DFT results

According to DFT (r2SCAN), Sn2Co2Sc2C [C2/m] has a density of states at the Fermi level with spin-orbit coupling of 0.62 per eV per atom. According to DFT (r2SCAN), SnCo4Ti [F-43m] has a density of states at the Fermi level with spin-orbit coupling of 0.91 per eV per atom.